With revPBE, we obtain for a nanosheet of ordered Zr$_{0.5}$Ti$_{0.5}$SnS$_{4}$ (remark: doubtful: it includes the strain energy of another functional's geometry) a mixing energy relative to isostructural ZrSnS$_{4}$ and TiSnS$_{4}$ sheets of 3.000 meV per atom.